tetragonal Al$_{2}$NP (space group P$\bar{4}$m2) was studied in DFT-LDA, where its shear modulus (Hill average) equals 60.93 GPa, its Young's modulus (Hill average) equals 158.0 GPa, its elastic constant C11 equals 203.3 GPa, its elastic constant C12 equals 83.19 GPa, its elastic constant C13 equals 106.8 GPa and its elastic constant C33 equals 166.5 GPa.
Within MACE-MPA-0 (machine-learned potential), cubic CuNiScMg (space group F$\bar{4}$3m) is found to have a shear modulus (Hill average) of 33.93 GPa, a Young's modulus (Hill average) of 88.76 GPa, an elastic constant C11 of 107.3 GPa, an elastic constant C12 of 61.96 GPa, an elastic constant C44 of 44.43 GPa and a Poisson's ratio (Hill average) of 0.308.
Within MACE-MPA-0 (machine-learned potential), monoclinic CdSn$_{2}$Pb$_{3}$Te$_{6}$ (space group C2/m) is found to have a shear modulus (Hill average) of 18.47 GPa, a Young's modulus (Hill average) of 47.71 GPa, a Poisson's ratio (Hill average) of 0.292, a longitudinal speed of sound in a polycrystal of 2.953 km/s, a transverse speed of sound in a polycrystal of 1.602 km/s and an elastic Debye temperature of 165.2 K.
GaAl2BN4 (space group I-42m) was studied in PET-MAD-S 1.6 (machine-learned potential), where its shear modulus (Hill average) equals 150.7 GPa, its Young's modulus (Hill average) equals 369.2 GPa, its elastic constant C11 equals 351.2 GPa, its elastic constant C12 equals 156.3 GPa, its elastic constant C13 equals 162.9 GPa and its elastic constant C33 equals 347.6 GPa.
Within DFT (PBEsol), VAsP (space group C2/m) is found to have a shear modulus (Hill average) of 107.9 GPa, a Young's modulus (Hill average) of 259.9 GPa, a Poisson's ratio (Hill average) of 0.205, a longitudinal speed of sound in a polycrystal of 6.986 km/s, a transverse speed of sound in a polycrystal of 4.257 km/s and an elastic Debye temperature of 573.0 K.
tetragonal AgCs$_{2}$F$_{5}$ (space group P4/mmm) was studied in DFT-LDA, where its shear modulus (Hill average) equals 13.30 GPa, its Young's modulus (Hill average) equals 34.40 GPa, its elastic constant C11 equals 42.73 GPa, its elastic constant C12 equals 8.55 GPa, its elastic constant C13 equals 23.71 GPa and its elastic constant C33 equals 72.35 GPa.
Within SevenNet-0 (machine-learned potential), tetragonal VW$_{2}$Si$_{2}$ (space group P4/mbm) is found to have a shear modulus (Hill average) of 43.90 GPa, a Young's modulus (Hill average) of 122.0 GPa, an elastic constant C11 of 227.7 GPa, an elastic constant C12 of 144.3 GPa, an elastic constant C13 of 175.5 GPa and an elastic constant C33 of 210.3 GPa.
hexagonal Al$_{3}$Cu$_{2}$La (space group P6/mmm) was studied in PET-OMat-S (machine-learned potential), where its shear modulus (Hill average) equals 57.10 GPa, its Young's modulus (Hill average) equals 140.8 GPa, its elastic constant C11 equals 147.8 GPa, its elastic constant C12 equals 48.07 GPa, its elastic constant C13 equals 59.30 GPa and its elastic constant C33 equals 164.3 GPa.
InGaSb2 (space group Cm) was studied in DFT (PBEsol), where its shear modulus (Hill average) equals 23.63 GPa, its Young's modulus (Hill average) equals 60.56 GPa, its Poisson's ratio (Hill average) equals 0.281, its Vickers hardness (empirical estimate) equals 3.569 GPa, its longitudinal speed of sound in a polycrystal equals 3.709 km/s and its transverse speed of sound in a polycrystal equals 2.046 km/s.
WRh2 (space group Cmcm) was studied in SevenNet-0 (machine-learned potential), where its shear modulus (Hill average) equals 57.49 GPa, its Young's modulus (Hill average) equals 161.9 GPa, its Poisson's ratio (Hill average) equals 0.408, its longitudinal speed of sound in a polycrystal equals 5.006 km/s, its transverse speed of sound in a polycrystal equals 1.973 km/s and its elastic Debye temperature equals 272.4 K.
orthorhombic ordered K$_{0.5}$Na$_{0.5}$Mg$_{0.75}$Zn$_{0.25}$P (space group Fmm2) was studied in DFT (PBEsol), where its shear modulus (Hill average) equals 19.71 GPa, its Young's modulus (Hill average) equals 49.49 GPa, its highest zone-centre vibration of the computed cell equals 352.8 cm⁻¹, its energy of mixing from KNaMg2P2 and KNaZn2P2 in the P4mm structure equals 1.567 meV/atom, its Poisson's ratio (Hill average) equals 0.255 and its longitudinal speed of sound in a polycrystal equals 5.000 km/s.
Within PET-MAD-S 1.6 (machine-learned potential), MgScZr (space group I4mm) is found to have a shear modulus (Hill average) of 24.64 GPa, a Young's modulus (Hill average) of 64.31 GPa, an elastic constant C11 of 97.54 GPa, an elastic constant C12 of 19.47 GPa, an elastic constant C13 of 49.51 GPa and an elastic constant C33 of 63.07 GPa.
tetragonal Au$_{2}$ZrSr (space group P4/mmm) was studied in PET-OMat-S (machine-learned potential), where its shear modulus (Hill average) equals 23.98 GPa, its Young's modulus (Hill average) equals 63.96 GPa, its elastic constant C11 equals 86.51 GPa, its elastic constant C12 equals 55.63 GPa, its elastic constant C13 equals 44.78 GPa and its elastic constant C33 equals 116.0 GPa.
Within MACE-MPA-0 (machine-learned potential), hexagonal In$_{3}$V$_{4}$ (space group P6/mmm) (remark: not the ground state) is found to have a shear modulus (Hill average) of 29.52 GPa, a Young's modulus (Hill average) of 79.50 GPa, an elastic constant C11 of 141.2 GPa, an elastic constant C12 of 93.76 GPa, an elastic constant C13 of 43.18 GPa and an elastic constant C33 of 141.2 GPa.
Within MACE-MPA-0 (machine-learned potential), InBPSb (space group R3m) is found to have a shear modulus (Hill average) of 8.62 GPa, a Young's modulus (Hill average) of 23.84 GPa, an elastic constant C11 of 58.24 GPa, an elastic constant C12 of 18.44 GPa, an elastic constant C13 of 23.50 GPa and an elastic constant C33 of 58.31 GPa.
Zr4O2SbS (space group P-6m2) was studied in SevenNet-0 (machine-learned potential), where its shear modulus (Hill average) equals 41.26 GPa, its Young's modulus (Hill average) equals 113.0 GPa, its elastic constant C11 equals 178.6 GPa, its elastic constant C12 equals 91.69 GPa, its elastic constant C13 equals 141.3 GPa and its elastic constant C33 equals 281.5 GPa.
tetragonal Al$_{2}$Zn$_{2}$Sr (space group I4/mmm) was studied in SevenNet-0 (machine-learned potential), where its shear modulus (Hill average) equals 19.35 GPa, its Young's modulus (Hill average) equals 52.04 GPa, its elastic constant C11 equals 73.51 GPa, its elastic constant C12 equals 35.87 GPa, its elastic constant C13 equals 50.32 GPa and its elastic constant C33 equals 97.66 GPa.
Within MACE-MPA-0 (machine-learned potential), orthorhombic AlZnPO (space group Pca2$_{1}$) is found to have a shear modulus (Hill average) of 34.90 GPa, a Young's modulus (Hill average) of 94.14 GPa, a highest zone-centre vibration of the computed cell of 593.1 cm⁻¹, a Poisson's ratio (Hill average) of 0.349, a longitudinal speed of sound in a polycrystal of 6.390 km/s and a transverse speed of sound in a polycrystal of 3.079 km/s.
Within PET-OMat-S+D3(BJ) (machine-learned potential), rhombohedral IrRbSe$_{2}$ (space group R$\bar{3}$m) is found to have a shear modulus (Hill average) of 34.21 GPa, a Young's modulus (Hill average) of 86.08 GPa, an elastic constant C11 of 138.6 GPa, an elastic constant C12 of 34.91 GPa, an elastic constant C13 of 36.38 GPa and an elastic constant C33 of 69.11 GPa.
Within SevenNet-0 (machine-learned potential), cubic LiTeF$_{6}$ (space group Fm$\bar{3}$m) is found to have a shear modulus (Hill average) of 17.35 GPa, a Young's modulus (Hill average) of 44.49 GPa, an elastic constant C11 of 58.80 GPa, an elastic constant C12 of 21.57 GPa, an elastic constant C44 of 16.56 GPa and a Poisson's ratio (Hill average) of 0.282.
Within AM05, cubic BiMgNa (space group F$\bar{4}$3m) is found to have a shear modulus (Hill average) of 16.98 GPa, a Young's modulus (Hill average) of 42.50 GPa, an elastic constant C11 of 51.22 GPa, an elastic constant C12 of 17.12 GPa, an elastic constant C44 of 16.94 GPa and a Poisson's ratio (Hill average) of 0.251.
Hf3ZrV4Ge4 (space group I4mm) was studied in PET-OMat-S (machine-learned potential), where its shear modulus (Hill average) equals 57.83 GPa, its Young's modulus (Hill average) equals 154.0 GPa, its highest zone-centre vibration of the computed cell equals 296.9 cm⁻¹, its energy of mixing from HfVGe and ZrVGe in the P4/nmm structure equals 0.430 meV/atom, its Poisson's ratio (Hill average) equals 0.332 and its longitudinal speed of sound in a polycrystal equals 4.975 km/s.
Within PET-OMat-S (machine-learned potential), orthorhombic Cu$_{2}$V (space group Immm) is found to have a shear modulus (Hill average) of 55.85 GPa, a Young's modulus (Hill average) of 150.1 GPa, a Poisson's ratio (Hill average) of 0.344, a longitudinal speed of sound in a polycrystal of 5.402 km/s, a transverse speed of sound in a polycrystal of 2.634 km/s and an elastic Debye temperature of 382.2 K.
Within DFT (PBEsol), orthorhombic ordered GeS$_{0.25}$Se$_{0.5}$Te$_{0.25}$ (space group Cmmm) is found to have a shear modulus (Hill average) of 46.85 GPa, a Young's modulus (Hill average) of 113.1 GPa, a Poisson's ratio (Hill average) of 0.207, a longitudinal speed of sound in a polycrystal of 4.687 km/s, a transverse speed of sound in a polycrystal of 2.848 km/s and an elastic Debye temperature of 335.1 K.
cubic SnSrBa (space group F$\bar{4}$3m) was studied in PET-OMAD-S (machine-learned potential), where its shear modulus (Hill average) equals 12.40 GPa, its Young's modulus (Hill average) equals 31.88 GPa, its elastic constant C11 equals 46.63 GPa, its elastic constant C12 equals 13.86 GPa, its elastic constant C44 equals 10.28 GPa and its Poisson's ratio (Hill average) equals 0.286.
Within PET-MAD-S 1.6 (machine-learned potential), rhombohedral ordered In$_{0.5}$Ga$_{0.5}$YN$_{2}$ (space group R3m) is found to have a shear modulus (Hill average) of 39.68 GPa, a Young's modulus (Hill average) of 107.6 GPa, an elastic constant C11 of 195.8 GPa, an elastic constant C12 of 90.27 GPa, an elastic constant C13 of 75.68 GPa and an elastic constant C33 of 251.2 GPa.
Within SevenNet-0 (machine-learned potential), cubic ZnIrHfMg (space group F$\bar{4}$3m) is found to have a shear modulus (Hill average) of 12.93 GPa, a Young's modulus (Hill average) of 37.51 GPa, an elastic constant C11 of 155.2 GPa, an elastic constant C12 of 112.0 GPa, an elastic constant C44 of 9.04 GPa and a Poisson's ratio (Hill average) of 0.451.
CsInI2 (space group R-3m, #166) was studied in PET-MAD-S 1.6 (machine-learned potential), where its shear modulus (Hill average) equals 5.18 GPa, its Young's modulus (Hill average) equals 13.37 GPa, its elastic constant C11 equals 16.67 GPa, its elastic constant C12 equals 5.45 GPa, its elastic constant C13 equals 9.09 GPa and its elastic constant C33 equals 15.30 GPa.
FeCoPt2Ni4 (space group C222) was studied in EAM (force field), where its shear modulus (Hill average) equals 60.43 GPa, its Young's modulus (Hill average) equals 164.4 GPa, its highest zone-centre vibration of the computed cell equals 282.4 cm⁻¹, its energy of mixing from CoPtNi2 and FePtNi2 in the I-4m2 structure equals -3.370 meV/atom, its Poisson's ratio (Hill average) equals 0.360 and its longitudinal speed of sound in a polycrystal equals 4.572 km/s.
Within MACE-MPA-0 (machine-learned potential), hexagonal SnTiScN (space group P6$_{3}$mc) is found to have a shear modulus (Hill average) of 72.87 GPa, a Young's modulus (Hill average) of 178.3 GPa, an elastic constant C11 of 204.4 GPa, an elastic constant C12 of 67.20 GPa, an elastic constant C13 of 52.66 GPa and an elastic constant C33 of 214.3 GPa.
Within PET-OMAD-S (machine-learned potential), monoclinic RuSbS (space group P2$_{1}$/c) is found to have a shear modulus (Hill average) of 90.90 GPa, a Young's modulus (Hill average) of 224.2 GPa, a Poisson's ratio (Hill average) of 0.233, a longitudinal speed of sound in a polycrystal of 5.782 km/s, a transverse speed of sound in a polycrystal of 3.411 km/s and an elastic Debye temperature of 428.9 K.
Within PET-OMat-S (machine-learned potential), Lu6AlGaN2 (space group Fm-3m) is found to have a shear modulus (Hill average) of 72.37 GPa, a Young's modulus (Hill average) of 173.2 GPa, an elastic constant C11 of 194.9 GPa, an elastic constant C12 of 45.09 GPa, an elastic constant C44 of 70.71 GPa and a Poisson's ratio (Hill average) of 0.196.